DFT results

In2Al2P2SbAs [No. 6] by GGA-PBEsol → formation energy referenced to the Pm phases of InAlPAs and InAlPSb -4.804 meV/atom